Calculated properties

Nb5Au2 (I4/mmm, tetragonal); r²SCAN+SOC; density of states within about 0.4 eV of the Fermi level: 0.879 states/eV per atom
Cr2WMoN4 (P3m1), Sn substituting for Cr (site 2 of 4), 8.33% Sn; GGA-PBEsol (remark: doubtful); density of states within about 0.4 eV of the Fermi level: 0.552 states/eV per atom; spin polarisation near the Fermi level: 4.29 %; net spin moment of the cell: 2.835 μB; largest spin moment on one atom: 1.406 μB
anti-ThCr2Si2-type La2BiO2, sulfur-on-oxygen substitution (SO), 1 out of 10; HSE; density of states within about 0.4 eV of the Fermi level: 0.151 states/eV per atom
paramontroseite vanadium dioxide, niobium-on-vanadium substitution (Nb_V), 1 out of 8; r²SCAN; density of states within about 0.4 eV of the Fermi level: 0.402 states/eV per atom; spin polarisation near the Fermi level: 99.98 %; net spin moment of the cell: 8 μB; largest spin moment on one atom: 1.168 μB
MgLaCuGa (F-43m, cubic), cadmium-on-magnesium substitution (CdMg), 1 out of 8; HSE; density of states within about 0.4 eV of the Fermi level: 0.358 states/eV per atom
Hf8C3N3S2 (P-3m1, trigonal), neutral carbon-on-sulfur antisite defect (CS), 48-atom supercell; r²SCAN; density of states within about 0.4 eV of the Fermi level: 0.247 states/eV per atom
Pt3Ni5Ge5Si3 (Cm, monoclinic), neutral germanium vacancy defect (VGe) (site 2 of 4), 32-atom supercell; GGA-PBEsol (remark: doubtful: the average over energy may be far from the value at the Fermi level itself, and can even change the other way); density of states within about 0.4 eV of the Fermi level: 0.332 states/eV per atom
molybdenum diphosphide (Cmc21, orthorhombic); r²SCAN-L; density of states within about 0.4 eV of the Fermi level: 0.185 states/eV per atom
Hf3Nb4C2N5 (Cm, monoclinic); HSE; density of states within about 0.4 eV of the Fermi level: 0.263 states/eV per atom
La4CuO7 (C2/m, monoclinic), hafnium-on-lanthanum substitution (HfLa) (8-fold site), 1 out of 12; HSE; density of states within about 0.4 eV of the Fermi level: 0.034 states/eV per atom
W2Mo7Pt3 (Pm, monoclinic), zirconium-on-tungsten substitution (ZrW) (site 2 of 2), 1 out of 4; r²SCAN+SOC; density of states within about 0.4 eV of the Fermi level: 0.822 states/eV per atom
MoWGe2Si2 (Amm2, orthorhombic); HSE; density of states within about 0.4 eV of the Fermi level: 0.086 states/eV per atom